trigonal Al3GaN3Sb (P3m1) by rVV10 (remark: without LO-TO splitting) -> highest optical phonon frequency at Γ 733 cm⁻¹
TiV2 (P63/mmc), (10-10) surface, 13.0 Å film by HSE06 hybrid DFT (remark: doubtful: it includes the strain energy of another functional's geometry) -> surface energy 1.96 J/m2
tetragonal Mg8Ca (I4/mmm) by optB88-vdW -> average DOS within approximately ±0.4 eV of the Fermi level 0.450 states/eV per atom
orthorhombic Cu5Au6 (Immm) by OFR2 -> average DOS within approximately ±0.4 eV of the Fermi level 0.290 states/eV per atom
tetragonal Zn5Ag4 (I4/mmm), (100) face, 4.1 Å thick layer by PET-OMat-S (machine-learned potential) -> surface energy 0.83 J/m2
TaWV2S8 (P3m1), neutral W-on-V antisite (site 2 of 2), 36-atom cell, from the pure elements by optB88-vdW (remark: doubtful: it includes the strain energy of another functional's geometry) -> formation energy 0.48 eV
delafossite CoPdO2, Rh(Pd) defect, x_Rh = 25% by DFT (PBEsol) -> average DOS within approximately ±0.4 eV of the Fermi level 0.517 states/eV per atom
Zn6SeTe5 (Pmm2) by r2SCAN meta-GGA -> lattice parameter along the a axis 4.276 Å, b-axis length 12.83 Å, c lattice constant 6.024 Å
orthorhombic Ga4PdRh3La2 (C222) by DFT (PBEsol) (remark: doubtful: the k-mesh, or the interpolation on it, may be too coarse) -> lattice parameter along the a axis 5.995 Å, b-axis length 6.009 Å
orthorhombic MoNb3CN2 (Immm), (100) face, 4.4 Å thick layer by WC (remark: doubtful: it includes the strain energy of another functional's geometry) -> surface energy 1.84 J/m2
hexagonal Cu6La2Sr (P6/mmm), (10-10) face, 12.8 Å thick layer by HSEsol (remark: doubtful: it includes the strain energy of another functional's geometry) -> surface energy 1.19 J/m2
BiSbSe3 (Pmn21), sheet, 2 layers by DFT-LDA -> ionisation energy 5.42 eV
trigonal InAuNi2Sb (P3m1), (11-20) face, 4.2 Å thick layer by MACE-MPA-0 (machine-learned potential) -> surface energy 0.76 J/m2
wurtzite cadmium sulfide, Zr(Cd) defect, 1 out of 18 by HSE06 hybrid DFT (remark: doubtful: it includes the strain energy of another functional's geometry) -> energy of substitution 0.27 eV
orthorhombic GaIn5P2Sb4 (Pmm2), neutral Ga(i) defect, 24 atoms/cell by HSE06 hybrid DFT -> calculated largest gap near EF 0.242 eV, calculated highest occupied to lowest unoccupied eigenvalue gap 0.000 eV
Ti4CoBi2 (C2/c), neutral Bi vacancy, 28-atom cell by HSE06 hybrid DFT -> average DOS within approximately ±0.4 eV of the Fermi level 0.675 states/eV per atom